First-principles data

crystal	system	method	remark	energy of the reversed state relative to the start, with the dopants left in place [meV per formula unit]	spontaneous polarization (half the charge switched along c) [μC/cm²]
polar Pca2₁ phase of ZrO$_2$ with 3.12 cat.% Sr and compensating vacancies on 1.56% of O sites	(001) film at +1% biaxial strain, one quasi-random Zr31SrO63 cell, uniform polarization reversal with the polar and spacer layers swapping roles	DFT-PBEsol	not checked against measurements	17.1	46.1